First-principles data

With DFT-PBEsol, we obtain for the band of the bend of NH bonded to three Al (4 modes per cell) at the reacting site before the step N-H* + HfCl4 → N-HfCl3* + HCl on AlN(10-10) surface with each top-layer Al capped by one NH2 and each top-layer N by one H (0.9 nm² cell) (remark: not checked against measurements) an infrared intensity (per cell, field normal to the surface) of 0.7 km/mol.
Calculations on a surface F atom (bonded to Hf, and to Al of the adsorbate; 0.4 Å below the adsorbate-free surface's top heavy atom) beside reacted AlHMe2 (split into CH3Al (on F) and CH4 (with no bond to the surface)) on monoclinic HfO2(-111) fluorinated to 18.3 F atoms/nm² (coverage 0.76 per nm²) with r²SCAN on r²SCAN+rVV10 geometries (remark: the surface is metastable, as it has a lower form; other products may be lower) yield a Bader charge of F (ground state) of -0.84 e.
With ωB97M-V//ωB97X-D3(BJ), we obtain for an intermediate of the gas-phase ligand exchange Sc(Me-amd)Cp2 + AlCl3 → Sc(Me-amd)CpCl + AlCpCl2 (singlet, with both the old and the new bonds; Me-amd: N,N'-dimethylacetamidinate) (remark: not checked against measurements) an enthalpy at 298 K relative to the separated reactants of -91.6 kJ/mol.
With DD-r²SCAN, we obtain for a vacancy of Al in zinc-blende AlAs [F-43m] (net spin 2 μB at charge +1 and 3 μB at charge 0, in a metastable form at charge +1) (remark: the same atoms are lower as another defect; may be a broken-symmetry spin state; the spin is unsure; such values missed their lab check) a vertical emission energy if radiative (electron capture at charge +1) of 1.96 eV and a vertical photoionization energy (hole release from charge +1) of 0.38 eV.
With DFT-HSE06, we obtain for gallium on the silicon site near the interface of a-SiO2 on a-InGaZnO4 (0.3 Å into the amorphous SiO2 from interface 2, at a site bonded to 4 O) (remark: one site in one model; this method missed its lab check) an isotropic O-17 hyperfine coupling of the atom with the most spin (charge state 0) of -60.3 MHz.
Calculations on the As-Te pair (As_{Ga}–Te_{As}) in zinc blende GaAs [#216] (charge +1, atom: As with 3 As at 2.46 Å and 3 Ga at 3.08 Å, part of the defect) with PBEsol ΔSCF on r²SCAN geometries (remark: such values missed their lab check; one k-point can split like atoms by about 0.3 eV) yield a core-level As 3d binding-energy shift (relative to the perfect crystal) of 0.98 eV.
With r²SCAN on HSE06 geometries, we obtain for a Se-for-O substitution in monoclinic ZrO2 [#14] (charge +1, spin 1/2, on the O site with 3 Zr at a mean 2.09 Å, about C1 symmetry, nucleus: O with 4 Zr at 2.18 to 2.28 Å, 2.85 Å from the atom with the most spin) (remark: this charge is never the stable one) a quadrupole coupling eQVzz/h of ¹⁷O of -0.66 MHz and a net spin on the atom (in its Voronoi cell) of 0.064 electrons.
With LAK on r²SCAN geometries, we obtain for an O atom (bonded to 4 Zn; 3.07 Å from the defect) at interstitial H (charge +1; as a hydroxyl; nearest metals Zn at 2.5 Å, Zn at 2.5 Å, Zn at 2.6 Å, In at 2.7 Å and In at 3.2 Å) in amorphous 2:1:3 indium-gallium-zinc oxide (remark: such values missed their lab check; a learned potential made the glass; includes a lasting rearrangement of the glass) a quadrupole coupling C_Q of ¹⁷O of 2.17 MHz.
With HSE06 ΔSCF, we obtain for an O atom (bonded to 1 H at 1.02 Å and 3 In at 2.17 to 2.26 Å; bonded to the added H; 3.4 Å into the amorphous In2O3 from the interface) at an O vacancy with added 2 H (charge +4; 5.2 Å into the amorphous In2O3 from the interface) in a stack of amorphous HfO2 on amorphous In2O3 (remark: atoms' shifts narrowly missed their lab check; one small model of the interface; includes a wider rearrangement of the stack; an unsure alignment; the passivant doesn't stay bonded at the defect) a core-level O 1s binding-energy shift (relative to the same atom without the defect) of 2.11 eV.
Calculations on the reaction Sn(Me2amd)2* + F* + H(Me2amd)(g) → Sn(Me2amd)3* + HF(g) (Me2amd = N,N'-dimethylacetamidinate) at a top Sn atom (originally bonded to 5 O and 1 F) on fluorinated rutile SnO2 (110) facet with 9.3 × 10¹⁴ F atoms/cm² (1.29 nm² cell) with rev-vdW-DF2//r²SCAN+rVV10 (remark: not checked against measurements; a state may be metastable; crowded by its periodic images; sensitive to the slab's thickness) yield a reaction energy of the ligand's uptake of 1.39 eV.
Calculations on the reaction O-H* + Si2H6 → O-SiH3* + SiH4 (first ligand exchange) on InGaZnO4 (amorphous, OH coverage 6.9 nm⁻²) (1.16 nm² cell) with r²SCAN+rVV10 (remark: this method missed its lab check on barriers; one patch of a glass that a learned potential made) yield an activation barrier (from the adsorbed state) of 1.06 eV, a transition-state energy (relative to the separated reactants) of 0.51 eV, a reverse barrier (from the adsorbed products) of 1.99 eV and an overall barrier (largest rise from any state to a later one, desorption included) of 1.06 eV.
With rev-vdW-DF2, we obtain for CH3 adsorbed on Si-terminated PtSi(011) (axes b < a < c) precovered with 4.4 PF3 per nm² (1.58 nm² cell) (remark: the layer rearranges into a lower form than its reference; an adsorbed state may be short-lived; the search may have missed a lower arrangement of the layer) a net Bader charge on the adsorbate of -0.59 e, a work function change on adsorption of -0.13 eV and a highest harmonic wavenumber of the adsorbate of 3068 cm-1.
With HISS, we obtain for an Au-for-Ti substitution in antiferrodistortive TiSrO3 (net spin 1 μB at charge -2 and 0 μB at charge -3) (remark: one charge is never the lowest (negative U); depends on the cell's size; may include a distortion of the host itself; such values missed their lab check) a vertical photoionization energy (electron release from charge -3) of 2.95 eV and a vertical emission energy if radiative (hole capture at charge -3) of 1.11 eV.
With HSE06 on r²SCAN geometries, we obtain for an O atom (bonded to 2 In and 2 Zn; 3.16 Å from the defect) at interstitial H (charge -1; as H on metal; nearest metals Zn at 1.6 Å, In at 1.9 Å, Ga at 2.5 Å, Ga at 3.0 Å and Ga at 3.4 Å) in amorphous In-Ga-Zn oxide (In:Ga:Zn = 1:1:2) (remark: such values missed their lab check; a learned potential made the glass; usually not the lowest form at this charge; includes a lasting rearrangement of the glass) a quadrupole coupling C_Q of ¹⁷O of -2.76 MHz.
Calculations on gaseous InMe2(SiCl3) (name: dimethyl(trichlorosilyl)indium) with G0W0@ωB97X-D3(BJ)//ωB97X-D3(BJ) (remark: not checked against measurements) yield a binding energy of occupied level 2 (counted from the highest, with levels of like energy grouped) of 9.9 eV, a binding energy of occupied level 3 (counted from the highest, with levels of like energy grouped) of 11.4 eV, a binding energy of occupied level 4 (counted from the highest, with levels of like energy grouped) of 11.8 eV, a binding energy of occupied level 5 (counted from the highest, with levels of like energy grouped) of 12.5 eV, a binding energy of occupied level 6 (counted from the highest, with levels of like energy grouped) of 14.1 eV and a binding energy of occupied level 7 (counted from the highest, with levels of like energy grouped) of 14.2 eV.
Calculations on WC [P-6m2] (WC-type structure, in biaxial tension in (11-20), equal strains in the plane, free along its normal) with DFT-r2SCAN yield a lowest phonon frequency (over a small supercell's wavevectors without the translations, negative if imaginary, at 8% biaxial strain) of 3.67 THz and a lowest phonon frequency (over a small supercell's wavevectors without the translations, negative if imaginary, at 10% biaxial strain) of 3.09 THz.